Computed values

| Compound | Symmetry | Case | Functional | Remark | Result |
|---|---|---|---|---|---|
| carbon-depositing step CNH* → NH* + C* on silicon-terminated NbSi2(10-12) | - | - | harmonic transition-state theory on RPBE//rev-vdW-DF2 | - | log10 of the forward rate constant in s⁻¹ (200 °C) -0.3; log10 of the forward rate constant in s⁻¹ (300 °C) 2.1; log10 of the forward rate constant in s⁻¹ (400 °C) 3.8 |
| Ga2O3 in the amorphous phase | - | Ga atom (bonded to 5 O; 3.06 Å from the defect) at interstitial H (charge -1; as a hydroxyl; nearest metals Ga at 2.4 Å, Ga at 2.7 Å, Ga at 2.8 Å, Ga at 2.9 Å and Ga at 3.1 Å) | r2SCAN | such values missed their lab check; a learned potential made the glass; metals trap two of the electrons, and in HSE06 such forms are almost never as stable as charge +1 | quadrupole coupling C_Q of ⁷¹Ga 11.2 MHz; field-gradient asymmetry η 0.86 |
| the gas-phase dissociation TiCl3(OCH2CF3) → TiCl3 + OCH2CF3 | - | - | B2GP-PLYP-D3(BJ)//ωB97X-D3(BJ) | not checked against measurements | bond dissociation energy at 0 K 4.24 eV |
| interstitial oxygen in amorphous indium gallium zinc oxide (In:Ga:Zn = 3:1:1) | - | at a site where it rests at charge 0 as a peroxide ion, with O bonded to In at 2.23 Å, In at 2.26 Å, and O bonded to In at 2.08 Å, Ga at 2.14 Å, Fermi level at the conduction band minimum, against ½O2 | r2SCAN | a learned potential made the glass; not checked against measurements, and a related check on crystals missed; one site in one model | formation energy (charge 0) 0.37 eV; formation energy (charge -2) 0.22 eV |
| amorphous In-Ga mixed oxide with a molar In-to-Ga ratio of 3:1 | - | In atom (bonded to 6 O; 3.73 Å from the defect) at an O vacancy holding one H (charge +1; as H on metal; the missing O was bonded to 3 In; nearest metals In at 2.0 Å, In at 2.1 Å, In at 2.2 Å, In at 3.7 Å and In at 3.7 Å) | HSE06 on r2SCAN geometries | such values missed their lab check, which had only other elements; a learned potential made the glass | quadrupole coupling C_Q of ¹¹⁵In 186 MHz |
| AlN (wurtzite), Zn content 12.5% and Hf content 12.5% of cation sites | - | fully relaxed, one Al36Zn6Hf6N48 SQS, uniform switching through the layered hexagonal (P6_3/mmc) structure | LDA | not checked against measurements | switching barrier 134.4 meV per formula unit; energy of the reversed state relative to the start, with the dopants left in place -8.0 meV per formula unit; spontaneous polarization (half the charge switched along c) 122.3 μC/cm² |
| the reaction CH3NH2* → CH3NH* + H* on Si-terminated IrSi(011) (axes b < a < c) | - | - | RPBE//rev-vdW-DF2 | not checked against measurements | reaction energy (each species adsorbed separately) 0.08 eV |
| Al3Nb | I4/mmm | randomly placed interstitial O atoms, D022 structure, 12.0 per 100 lattice sites | PBEsol | - | density of states at the Fermi level 0.16 states/(eV atom) |